Computed values

* Ca1 Ga4 O7 (space group C2/c, #15): r2SCAN+D3(BJ) (remark: doubtful: it includes the strain energy of another functional's geometry) ΔH_f -2.33 eV per atom